[r2SCAN meta-GGA] cubic ZrO₂: D_calc = 6.200 g/cm3, mean nearest-neighbor separation = 2.205 Å, unit-cell edge length a = 5.092 Å, average nearest-neighbor distance at the 6-coordinate Zr site = 2.205 Å; vs observed: density = 5.9 g/cm³ (cubic, stabilised with CaO), a = 5.08 Å (fluorite)
[DFT (PBEsol)] Ca₄PbO₅ (I4): D_calc = 5.154 g/cm3, mean nearest-neighbor separation = 2.337 Å, unit-cell edge length a = 7.692 Å, c = 4.874 Å, average nearest-neighbor distance at the 6-coordinate Ca site = 2.414 Å